1. a-SiO2 (4.1 OH/nm²), PH3 adsorbed, 1.45 nm² cell: transition-state theory on rev-vdW-DF2//r2SCAN+rVV10 (remark: not checked against measurements; one patch of a glass that a learned potential made; the slab has a lower form) Arrhenius activation energy of molecular desorption (250 °C) 0.35 eV, log10 of the rate constant of molecular desorption in s⁻¹ (150 °C) 10.5, log10 of the rate constant of molecular desorption in s⁻¹ (250 °C) 11.3, log10 of the rate constant of molecular desorption in s⁻¹ (350 °C) 11.9, log10 of the rate constant of molecular desorption in s⁻¹ (450 °C) 12.2
2. amorphous Si3N4 with 4.3 NH2 and 4.3 NH per nm², bis(ethylcyclopentadienyl)ruthenium adsorbed on a full inhibitor layer of trichloro(propyl)silane (bound by Si(nPr)Cl3 + H* → SiC3H7Cl2* + HCl; 2.6 per nm²), less one molecule per cell,, 1.16 nm² cell: transition-state theory on HSE06-D3(BJ)//r2SCAN+rVV10 (remark: not checked against measurements; one patch of a glass that a learned potential made; the slab has a lower form; with estimated vibrations) Arrhenius activation energy of molecular desorption (250 °C) 0.69 eV, log10 of the rate constant of molecular desorption in s⁻¹ (150 °C) 10.0, log10 of the rate constant of molecular desorption in s⁻¹ (250 °C) 11.6, log10 of the rate constant of molecular desorption in s⁻¹ (350 °C) 12.7
3. bare Ru(0001), HfCl4 adsorbed on a full inhibitor layer of benzenethiol (bound by PhSH → C6H5* + S* + ½ H2; 1.9 per nm²), 1.57 nm² cell: transition-state theory on r2SCAN+rVV10 (remark: not checked against measurements; the inhibitors move aside, over an unknown barrier; with estimated vibrations) Arrhenius activation energy of molecular desorption (250 °C) 0.72 eV, log10 of the prefactor of molecular desorption in s⁻¹ (250 °C) 17.6, log10 of the rate constant of molecular desorption in s⁻¹ (150 °C) 9.0, log10 of the rate constant of molecular desorption in s⁻¹ (250 °C) 10.7, log10 of the rate constant of molecular desorption in s⁻¹ (350 °C) 11.8
4. bare W(110), MoF6 adsorbed, 1.13 nm² cell: transition-state theory on r2SCAN+rVV10 Arrhenius activation energy of molecular desorption (250 °C) 3.40 eV, log10 of the prefactor of molecular desorption in s⁻¹ (250 °C) 16.4, log10 of the rate constant of molecular desorption in s⁻¹ (150 °C) -24.1, log10 of the rate constant of molecular desorption in s⁻¹ (250 °C) -16.4, log10 of the rate constant of molecular desorption in s⁻¹ (350 °C) -11.1, log10 of the rate constant of molecular desorption in s⁻¹ (450 °C) -7.4
5. a-Al2O3 (7.2 OH/nm²), dichlorobis(cyclopentadienyl)hafnium adsorbed, 1.11 nm² cell: transition-state theory on ωB97M-V//r2SCAN+rVV10 (remark: not checked against measurements; one patch of a glass that a learned potential made; the slab has a lower form) Arrhenius activation energy of molecular desorption (250 °C) 1.41 eV, log10 of the rate constant of molecular desorption in s⁻¹ (150 °C) 1.6, log10 of the rate constant of molecular desorption in s⁻¹ (250 °C) 4.9, log10 of the rate constant of molecular desorption in s⁻¹ (350 °C) 7.1, log10 of the rate constant of molecular desorption in s⁻¹ (450 °C) 8.6